Calculated properties

interstitial H in amorphous In-Sc oxide (In:Sc = 5:1), mean over sites
functional: DFT-r2SCAN
remark: a learned potential made the glass; probably too shallow; leaves out levels buried in the valence band, so may be too shallow
filled Kohn-Sham level of H relative to the conduction band minimum (charge -1): -1.26 eV

amorphous InGaZnO4 (cooled at 3 K/ps), O atom (of a hydroxyl; neighbours Zn at 2.08 Å (which has 3 O), In at 2.15 Å (6 O), In at 2.43 Å (6 O); H at 0.968 Å; 0.97 Å from the defect) at interstitial H (charge -1; as a hydroxyl; nearest metals Zn at 2.5 Å, In at 2.6 Å, In at 2.7 Å, In at 2.7 Å and In at 2.7 Å)
functional: DFT-r2SCAN
remark: not checked against measurements; a learned potential made the glass; metals trap two of the electrons, and in HSE06 such forms are almost never as stable as charge +1; includes a lasting rearrangement of the glass; without the cell's charged background, about 0.2 eV higher per unit of positive charge; with the core hole its sign may differ
initial-state O 1s binding-energy shift (relative to its element's mean in the defect-free film): 0.91 eV
initial-state O 1s binding-energy shift (relative to the same atom without the defect): 1.07 eV

one Br atom on free-standing graphene with a four-atom hole (one C and its three neighbours) whose 6 rim atoms each carry one H
functional: RPBE-D3(0) on r2SCAN+rVV10 geometries
remark: r2SCAN+rVV10 missed the one such barrier measured; the atom probably desorbs more easily than it passes; partly strain, at r2SCAN+rVV10's lattice constant
barrier to pass through the sheet from where it lands: 2.12 eV

gaseous Hf(MeCp)2, name: bis(methylcyclopentadienyl)hafnium
functional: binary-encounter-Bethe (BEB) theory on G0W0 levels//ωB97X-D3(BJ)
remark: not checked against measurements; a ground state's spin is unsure
total electron-impact ionization cross section at 8 eV: 1.88 Å²
total electron-impact ionization cross section at 10 eV: 3.92 Å²
total electron-impact ionization cross section at 12 eV: 6.19 Å²
total electron-impact ionization cross section at 15 eV: 10.4 Å²
total electron-impact ionization cross section at 20 eV: 18.2 Å²
total electron-impact ionization cross section at 30 eV: 28.7 Å²

Ia-3 In2O3 containing 1.9×10²¹ I atoms/cm³ in place of 4.17% of the O atoms, periodic array of neutral dopants, at the undoped r2SCAN lattice
functional: DFT-r2SCAN
remark: the same calculation in HSE06 missed its lab check
change from spin-orbit coupling in the optical effective mass (undoped host with as many electrons in rigid bands): 0.0 %

B interstitial in a-Ta50C25N25, relaxed from the largest voids, mean over sites
functional: DFT-r2SCAN
remark: not checked against measurements; a learned potential made the glass
solution energy (against bulk B): 0.04 eV

a-In-Zn-O (cation ratio In:Zn = 1:2), Zn atom (bonded to 4 O at 1.91 to 2.03 Å), defect-free, quenched sample 3
functional: r2SCAN with semicore states
remark: such values missed their lab check; a learned potential made the glass
quadrupole coupling C_Q of ⁶⁷Zn: 20.4 MHz

Rh [Fm-3m], randomly placed In atoms on Rh sites, 12.0 per 100 lattice sites
functional: LDA on PBEsol geometries
density of states at the Fermi level: 1.2 states/(eV atom)

Si30B8O72 model of borosilicate glass with four B for every 15 Si, reaction Si-O + NH3 → Si-NH2 + H-O of one molecule with one Si-O bond, at one 1.62 Å bond picked for a low transition state, with the attacked Si bonded to 4 O, and the leaving O to 1 B and 1 Si at an angle of 126° to the bond
functional: rev-vdW-DF2 on r2SCAN+rVV10 geometries
remark: not checked against measurements; the glass is a bond-switching model
energy of the molecule beside the bond before it reacts (relative to the free gas and the empty glass): -0.14 eV

Rh_Ir defect 3.5 Å beneath the Si-terminated (011) surface of IrSi, axes b < a < c
functional: rev-vdW-DF2
height of Rh above the clean surface's top atoms: -3.51 Å
displacement of Rh from the lattice site: 0.02 Å
distance from Rh to the nearest Si: 2.38 Å
distance from Rh to the nearest Ir: 2.82 Å
Bader charge of Rh: -0.74 e
largest displacement of a host atom: 0.04 Å

the aqueous cleavage of the Ge-Si bond of GeH(OH)2-SiH3 (a cluster model of SiGe) by F⁻ with NH4⁺, 3 further explicit waters, etchant at 1 mol/L, its parts already together, associative path
functional: LC-ωPBE-D3(BJ)/SMD//B3LYP-D4
remark: this method missed its lab check
Gibbs energy of the product complex relative to the separated reactants (25 °C): 28.7 kJ/mol

2H-aluminium nitride, substitutional Li on the Al site, charge +1, spin 3/2, about C3v symmetry, nucleus: Al with 4 N at 1.87 to 1.91 Å, 3.14 Å from the atom with the most spin, mean of 3 alike
functional: DD-PBE0 on HSE06 geometries
quadrupole coupling eQVzz/h of ²⁷Al: -2.52 MHz
net spin on the atom (in its Voronoi cell): -0.001 electrons